Calculated properties

trigonal Gd12AsO17 (space group #157) by r2SCAN => calculated largest energy gap near the Fermi level 2.196 eV, calculated electronic gap between occupied and empty levels 0.498 eV
chalcopyrite ZnSiAs2 by HSE06 => calculated largest energy gap near the Fermi level 1.783 eV, calculated electronic gap between occupied and empty levels 1.783 eV; vs measured: band gap 1.7 eV (chalcopyrite, 300 K, direct)
tetragonal Cu2HgI4 (space group #111), Hg_I⁰ center, 28-atom cell, from the pure elements by r2SCAN => defect formation energy 1.66 eV
monoclinic Cu4Ge2SeSTe4 (space group #8) by PET-OMAD-S (machine-learned potential) => shear sound speed (polycrystalline) 1.852 km s⁻¹, Debye temperature from elastic constants 215.0 K
monoclinic CaPd4Au8 (space group #12), O_i⁰ center, 26-atom cell, from the pure elements by PBEsol => defect formation energy -0.47 eV
Ca3Ni2Ga3 (space group C2/m), (010) surface, 6.1 Å film by r2SCAN => surface formation energy 1.29 J m-2
orthorhombic HfFe5B2 (space group #71), Cl_B center, 12.5% Cl by r²SCAN+rVV10 => DOS near EF (about ±0.4 eV) 0.451 states/eV per atom, degree of spin polarisation around EF -8.80 %, net μ_spin per cell 45.51 μB, max. atomic spin moment ms 2.621 μB
orthorhombic BeGeP2 (space group #43) by mBJ => strong-absorption onset (α = 10 μm⁻¹) 3.291 eV, reflectance R at λ = 589 nm 27.44 %, index of refraction at 589 nm 3.200, extinction coefficient k at 589 nm 0.000, index of refraction at 193 nm 1.948, extinction coefficient k at 193 nm 2.934
tetragonal MgHf2Ni2 (space group #127) by vdW-DF-cx (remark: doubtful: it includes the strain energy of another functional's geometry) => heat of formation -0.39 eV atom⁻¹
ScB4 (space group P4/mbm), Zr substituting for Sc, 1 in 8 by PBEsol => DOS near EF (about ±0.4 eV) 0.133 states/eV per atom
tetragonal BaZnAl3 (space group #107) by HSE03 => DOS near EF (about ±0.4 eV) 0.298 states/eV per atom
orthorhombic Al2MnWO8 (space group #65) by HSE06 => calculated largest energy gap near the Fermi level 1.915 eV, calculated electronic gap between occupied and empty levels 1.915 eV, max. atomic spin moment ms 2.921 μB